{"formula": "ZB GaAs", "case": "gallium-site magnesium paired with interstitial hydrogen, charge -1, spin 1/2, about Cs symmetry, nucleus: As with 4 Ga at 2.44 to 2.46 Å, 5.73 Å from the atom with the most spin", "xc": "DD-PBE0 on HSE06 geometries", "remark": "this charge is never the stable one; not fully relaxed", "quadrupole coupling constant e²qQ/h of ⁷⁵As [MHz]": -7.33, "spin-up minus spin-down electron count in the atom's Voronoi cell [electrons]": 0.061}